{"formula": "dangling bond on an O atom bonded to two Al, near the interface between amorphous Al2O3 and 1L MoS2", "case": "a-Al2O3 side of interface 1, d = 1.2 Å", "xc": "HSE06+D3(BJ)", "remark": "one site in one model; a metastable level; the defect moves or rebonds away from this site; includes a wider rearrangement of the stack; its depth differs with its charge; this method missed its lab check", "trap level Et(+1/0) measured from EV of the MoS2 monolayer [eV]": 1.23}
{"formula": "Cl on S's site near the interface of amorphous HfO2 on monolayer MoS2", "case": "1.3 Å from interface 1 in monolayer MoS2", "xc": "HSE06+D3(BJ)", "remark": "one site in one model; a metastable level; includes a wider rearrangement of the stack; a broken-symmetry spin state; its depth differs with its charge; this method missed its lab check", "trap level Et(-1/-2) measured from EV of the MoS2 monolayer [eV]": 1.57}